{"formula": "monoclinic La₃Pd₄Zn₇ (112)", "sg": "C2/m", "xc": "DFT (r2SCAN)", "work function φ [eV]": 3.4}
{"formula": "alumotantite (AlTaO₄)", "case": "hydrogen interstitial defect (Hᵢ)", "xc": "DFT (r2SCAN)", "total magnetic moment of the cell with one extra H atom relative to the pristine cell [μB]": 0.00}